Computed values

r2SCAN meta-GGA run on SrMg9Al3 (space group C2/m) finished: interband ε2 (0.5 eV) = 123, interband ε2 (0.75 eV) = 94, interband ε2 (1 eV) = 67, interband ε2 (1.25 eV) = 51, interband ε2 (1.5 eV) = 40, interband ε2 (2 eV) = 20
r2SCAN meta-GGA run on LaCu2Sn (space group Pmmn) finished: interband ε2 (3 eV) = 12, interband ε2 (5 eV) = 9.0
r2SCAN+rVV10 run on CaY4Te5 (space group I4/m) finished: interband ε2 (0.5 eV) = 37, interband ε2 (0.75 eV) = 7.2, interband ε2 (1 eV) = 3.2, interband ε2 (1.25 eV) = 2.2, interband ε2 (1.5 eV) = 1.9, interband ε2 (2 eV) = 2.0
r2SCAN meta-GGA run on Y2Cu15Al2 (space group R-3m) finished: interband ε2 (3 eV) = 7.6, interband ε2 (5 eV) = 6.1
r2SCAN meta-GGA run on Sc3C2F (space group Immm) finished: interband ε2 (3 eV) = 6.4, interband ε2 (5 eV) = 8.4
r2SCAN meta-GGA run on BaMg2Zn2Sn2 (space group R-3m) finished: interband ε2 (3 eV) = 18, interband ε2 (5 eV) = 2.8
r2SCAN meta-GGA run on ZrPdZnIn (space group F-43m) finished: interband ε2 (0.5 eV) = 0.67, interband ε2 (0.75 eV) = 3.0, interband ε2 (1 eV) = 15, interband ε2 (1.25 eV) = 20, interband ε2 (1.5 eV) = 26, interband ε2 (2 eV) = 15
r2SCAN meta-GGA run on BaIr2Sn2 (space group P4/nmm) finished: interband ε2 (3 eV) = 8.6, interband ε2 (5 eV) = 6.6
r2SCAN+rVV10 run on HSeF (space group P1) finished: interband ε2 (3 eV) = 4.6, interband ε2 (5 eV) = 4.5
r2SCAN+rVV10 run on ordered AgTe0.5Se0.25S1.25 (space group Amm2) finished: interband ε2 (0.5 eV) = 6.5, interband ε2 (0.75 eV) = 2.7, interband ε2 (1 eV) = 2.2, interband ε2 (1.25 eV) = 6.7, interband ε2 (1.5 eV) = 9.9, interband ε2 (2 eV) = 9.3
r2SCAN meta-GGA run on La3Pd4Zn4 (space group Immm) finished: interband ε2 (0.5 eV) = 84, interband ε2 (0.75 eV) = 63, interband ε2 (1 eV) = 46, interband ε2 (1.25 eV) = 27, interband ε2 (1.5 eV) = 22, interband ε2 (2 eV) = 14
r2SCAN meta-GGA run on SrCo2Ga2 (space group I4/mmm) finished: interband ε2 (0.5 eV) = 38, interband ε2 (0.75 eV) = 42, interband ε2 (1 eV) = 31, interband ε2 (1.25 eV) = 37, interband ε2 (1.5 eV) = 33, interband ε2 (2 eV) = 17